When Mo1 Sn1 Te4 in P-6m2, hexagonal is calculated with r²SCAN (remark: doubtful: it includes the strain energy of another functional's geometry), the formation energy is -0.1 eV/atom.
When Si2 Sn1 in P3m1, trigonal (+2.4% biaxial strain in the (0001) plane) is calculated with r2SCAN0, the calculated band gap is 1.2 eV.
When alpha-W2C in P-3m1, trigonal is calculated with BEEF-vdW, the formation energy is 0.0 eV/atom. Experiment gives it a formation enthalpy of -26.4 kJ/mol (298 K).
When Se2 Te4 W3 in P-6m2, hexagonal (-2.4% uniaxial strain along [0001]) is calculated with LDA (remark: without LO-TO splitting), the highest zone-center phonon is 295 cm-1.
When Au2 Ba1 Sn2 in I4/mmm, tetragonal (+3% shear strain between [110] and [001]) is calculated with GGA-PBEsol, the lowest optical phonon at the zone centre (negative if imaginary) is 44.91 cm⁻¹.
We ran r²SCAN on Cd2 Mg1 Sc6 Zn3 in Cmmm, orthorhombic and found that its density of states within about 0.4 eV of the Fermi level is 0.776 states/eV per atom, its highest zone-centre vibration of the computed cell is 270.1 cm⁻¹ and its energy of mixing from MgSc2Zn and CdSc2Zn in the P4/mmm structure is -3.904 meV/atom.
We ran GGA-PBEsol on ZrTi2CuN in P4/mmm and found that its elastic constant C33 is 369.1 GPa, its elastic constant C44 is 69.89 GPa, its Poisson's ratio (Hill average) is 0.273, its longitudinal speed of sound in a polycrystal is 6.977 km/s, its transverse speed of sound in a polycrystal is 3.899 km/s and its elastic Debye temperature is 532.1 K.
We ran MN12-SX on LiZnSBr in P3m1 (on the lattice of LiCdSBr) and found that its calculated smallest direct gap is 2.753 eV.
When Al1 N1 Sc2 in P6_3/mmc, hexagonal is calculated with r2SCAN+rVV10, the density of states within about 0.2 eV of the Fermi level is 0.517 states/eV per atom.
When As1 Nb1 Sc1 in P4/nmm, tetragonal is calculated with AM05, the density of states within about 0.2 eV of the Fermi level is 0.578 states/eV per atom.
When Al2 Cs2 P2 S1 in C2/m, monoclinic (+2% biaxial strain in the (001) plane, other dimensions held) is calculated with HSE (remark: without LO-TO splitting), the highest zone-center phonon is 421 cm-1.
When K3BiSe4 in Cmmm is calculated with LDA (remark: doubtful), the density of states within about 0.2 eV of the Fermi level is 0.433 states/eV per atom.
When Ag4 Sr1 in I4/mmm, tetragonal is calculated with r²SCAN, the resistivity times mean free path, ρλ (along c) is 16.08 10⁻¹⁶ Ω m².
We ran GGA-PBEsol on Cd1 Co1 O1 S1 in P4/nmm, tetragonal and found that its lattice constant a is 3.728 Å, its lattice constant c is 8.380 Å, its density is 6.257 g/cm³ and its mean distance to the nearest neighbour is 2.183 Å.
When As4 Hg1 Sr4 Zn3 in P1, triclinic is calculated with SOGGA11, the formation energy is -0.8 eV/atom.
When Au2 Hf1 in I4/mmm, tetragonal is calculated with PET-OMat-S (machine-learned potential), the lowest optical phonon at the zone centre (negative if imaginary) is 96.55 cm⁻¹.
When Nb2Co2NiAl in P2/m is calculated with SG4, the volume is 13 Å³/atom.
When Al2 Ru1 in Fddd, orthorhombic (+1% biaxial strain in the (100) plane) is calculated with HSEsol, the volume is 14 Å³/atom.
When ScInAlN3 in P3m1 is calculated with HSE, the calculated band gap is 2.9 eV.
When Ag2 Ba1 Si2 in I4/mmm, tetragonal (on the lattice of BaAg2Ge2) is calculated with LDA+SOC, the density of states within about 0.2 eV of the Fermi level is 0.375 states/eV per atom.
When RbK2LaBr6 in R3 is calculated with WC, the volume is 40 Å³/atom.
We ran HSE on double perovskite NaLa2TaO6 (-2.4% biaxial strain in the (010) plane) and found that its calculated smallest direct gap is 5.828 eV, its energy relative to the unstrained cell is 8.739 meV/atom and its mean in-plane stress, positive in tension is -4.364 GPa.
We ran MS2 on P1 S2 Y3 in P-3m1, trigonal and found that its density of states within about 0.2 eV of the Fermi level is 0.354 states/eV per atom.
When Al1 B1 Ga1 In1 P4 in Pm, monoclinic is calculated with MACE-MPA-0 (machine-learned potential) (remark: without LO-TO splitting), the highest zone-center phonon is 504 cm-1.
We ran r²SCAN on Ba2 H1 N2 in C2/c, monoclinic (-1% biaxial strain in the (001) plane) and found that its density of states within about 0.2 eV of the Fermi level is 0.380 states/eV per atom, its energy relative to the unstrained cell is 0.553 meV/atom and its mean in-plane stress, positive in tension is -0.539 GPa.
We ran N12 on HfTi3C2 in Pm and found that its formation energy is -0.7 eV/atom.
When Ag1 Ba1 Ca1 Cu1 in Amm2, orthorhombic is calculated with GGA-PBEsol, the density of states within about 0.2 eV of the Fermi level is 0.642 states/eV per atom, the mean Fermi velocity is 4.341 10⁵ m/s, the shear modulus (Hill average) is 13.73 GPa, the Young's modulus (Hill average) is 35.72 GPa, the Drude plasma energy (mean over directions) is 3.790 eV and the resistivity times mean free path, ρλ (mean over directions) is 17.62 10⁻¹⁶ Ω m².
We ran PET-OMat-S (machine-learned potential) on Ba2 Ca1 S3 in P-3m1, trigonal and found that its volume is 30 Å³/atom.
When Hf1 Ru2 Sb2 Zr1 in P-4m2, tetragonal (-1.2% uniaxial strain along [110]) is calculated with LAK, the density of states within about 0.2 eV of the Fermi level is 1.265 states/eV per atom, the energy relative to the unstrained cell is 1.450 meV/atom and the uniaxial stress, positive in tension is -1.832 GPa.
We ran r²SCAN on Bi1 In2 La1 Te4 in P2/m, monoclinic and found that its formation energy is -0.7 eV/atom.
When InAl2GaAsSb3 in Pm is calculated with r2SCAN+D4, the calculated band gap is 0.5 eV.
We ran GGA-PBEsol on KIn2F7 in Cmmm and found that its lowest optical phonon at the zone centre (negative if imaginary) is 49.07 cm⁻¹, its mean electronic relative permittivity is 2.355 and its long-wavelength refractive index (mean over directions) is 1.535.